tetra-auricupride (CuAu), r2SCAN structure by PBEsol (remark: the lattice has imaginary phonons at 295 K in one or more functionals) → ⟨vF⟩ 11.5 ×10⁵ m/s
H_i point defect near the interface of a-ZrO2 on a-Al2O3, 1.7 Å into the amorphous Al2O3 from interface 1, bonded to 1 O at charge +1, bonded to 1 Al at charge -1 by HSE06 (remark: one site in one model; a metastable level; the H stays a proton, with its electrons on the stack's own atoms; this method missed its lab check) → +1/0 trap level above the valence band edge of amorphous ZrO2 4.59 eV, Ec − E(+1/0), amorphous ZrO2 0.47 eV, +1/0 trap level above the valence band edge of amorphous Al2O3 4.59 eV, Ec − E(+1/0), amorphous Al2O3 0.85 eV, 0/-1 trap level above the valence band edge of amorphous ZrO2 3.03 eV, Ec − E(0/-1), amorphous ZrO2 2.03 eV
platinum monosilicide (space group Pnma), C interstitial by PBEsol (remark: the crystal distorts easily, so it may depend on the cell; a host atom left its site as it relaxed; may depend on the cell's size) → point-defect relaxation volume from a 192-site supercell calculation 12.1 Å3, nearest defect atom–Si distance 1.80 Å, Bader net charge of the carbon atom forming the defect -2.18 e
amorphous In-Ga-Zn oxide (In:Ga:Zn = 4:2:3), Ga atom (bonded to 4 O; 2.86 Å from the defect) at an O vacancy holding one H (charge +1; as H on metal; the missing O was bonded to 1 In, 1 Ga and 2 Zn; nearest metals Zn at 1.9 Å, Zn at 2.0 Å, Ga at 2.9 Å, Ga at 3.0 Å and In at 3.7 Å) by HSE06 on r2SCAN geometries (remark: such values missed their lab check; a learned potential made the glass; includes a lasting rearrangement of the glass) → ⁷¹Ga quadrupole coupling constant (C_Q) 21.4 MHz
P–Sc pair (neutral atoms, isolated), lowest electronic state found, head-on collision, by centre-of-mass energy by scalar-relativistic MP2 (remark: not checked against measurements) → classical turning point at 1000 eV 0.4438 Å
gaseous Mo(CO)2(N2), name: dicarbonyl(dinitrogen)molybdenum by r2SCAN-D4//ωB97X-D3(BJ) (remark: not checked against measurements) → vertical EA 1.26 eV, adiabatic electron affinity 1.33 eV, vertical photodetachment energy of the anion 1.32 eV
gas-phase reaction Zn(N(CH3)2)(C2H5) → ZnH(C2H5) + CH3NCH2 by ωB97M-V//PBE0-D3(BJ) (remark: this method missed its lab check on main-group barriers) → enthalpy of activation at 298 K for a single step 172.7 kJ/mol
near-interface Ga dangling bond backed by three N, Al2O3 on Al0.25Ga0.75N(0001), 0.9 Å into the Al0.25Ga0.75N from interface 1, the Ga face, (0001), of Al0.25Ga0.75N against Al2O3, total charge 0, reaction: Ga• + HF → Ga-F + H by r2SCAN+rVV10 + transition-state theory with a kT/h prefactor (remark: one path at one site in one model; the released atom ends up bonded, not free; not checked against measurements) → decadic logarithm of the ZPVE-corrected rate constant of the reverse reaction in s⁻¹ at 125 °C 5.2, decadic logarithm of the ZPVE-corrected rate constant of the reverse reaction in s⁻¹ at 400 °C 8.6
In–Ir pair (neutral atoms, isolated), lowest electronic state found, relative to the separate atoms by scalar-relativistic CCSD(T) (remark: not checked against measurements; lacks spin-orbit coupling, which matters here) → V(r = 1.1 Å) 189.3 eV, V(r = 1.2 Å) 122.3 eV, V(r = 1.3 Å) 78.95 eV, V(r = 1.4 Å) 50.73 eV, V(r = 1.5 Å) 32.26 eV, V(r = 1.6 Å) 20.02 eV
breakdown of CHCHCH already adsorbed on Al-terminated θ-CuAl2(001) into co-products C2H2* and CH* by r2SCAN+rVV10//rev-vdW-DF2 (remark: the same calculation in rev-vdW-DF2 missed its lab check; a much lower path may exist) → energy barrier for the surface reaction from the adsorbed initial state 1.55 eV
dissociation of SiH3N(CH3)2* into N(CH3)2* and SiH3* on the Ni/Si-terminated NiSi(111) surface precovered with 2.6 Si atoms per nm², 1.16 nm² cell by r2SCAN+rVV10//rev-vdW-DF2 (remark: the same calculation in rev-vdW-DF2 missed its lab check on clean surfaces' barriers) → energy barrier for the surface reaction from the adsorbed initial state 0.35 eV, saddle-point energy with respect to the gaseous reactant -0.66 eV, difference in gas-referenced transition-state energy between the covered and clean surfaces (covered − clean) 0.96 eV
the gas-phase reaction Ni(acac)2 → Ni(CH3C(O)CHCO)(acac) + CH3, acac: acetylacetonate by r2SCAN+rVV10//PBE0-D3(BJ) (remark: not checked against measurements; a ground state's spin is unsure) → ΔH_298K of reaction 280.7 kJ/mol
free-standing wz-GaN(10-10) (bulk space group P6_3mc, thickness of 6 cation layers), 2×1 cell, with 1 H2O taken up on each face per 33 Å² cell by one-shot HSE06 on r2SCAN+rVV10 orbitals and geometries (remark: not checked against measurements; sensitive to the arrangement of H; the k-mesh can miss a band edge) → average ionization potential of the two surfaces 5.10 eV, EA (average of both surfaces) 2.16 eV, theoretical energy gap (counting any surface states) 2.94 eV
reaction Ru(acac)* + O* → Ru* + CH3C(O)2CHC(CH3)O* on Ru(10-15), acac: acetylacetonate by r2SCAN+rVV10//rev-vdW-DF2 (remark: this method puts whole depositions too far uphill) → energy of reaction with all species adsorbed separately 0.76 eV
free-standing (112) slab of tetragonal (P42/nmc) ZrO2 with 8 cation layers, indexed on a 3.6 × 3.6 × 5.2 Å cell, with 5 H2O taken up on each face per 37 Å² cell by r2SCAN+rVV10 (remark: this method missed its lab check; it may have no barrier to the lower form; only metastable) → specific surface energy (mean of both faces, relative to the crystal and free H2O at 0 K) -0.84 J/m^2, reaction energy per H2O taken up by the bare film (negative if exothermic) -1.284 eV
an isolated pair of neutral Tc and Ag atoms, lowest electronic state found, spin-unrestricted by scalar-relativistic r2SCAN → net number of unpaired spins at a separation of 1.4 Å 2, net number of unpaired spins at a separation of 1.5 Å 4, net number of unpaired spins at a separation of 1.6 Å 4, net number of unpaired spins at a separation of 1.8 Å 4, net number of unpaired spins at a separation of 2 Å 4, net number of unpaired spins at a separation of 2.2 Å 4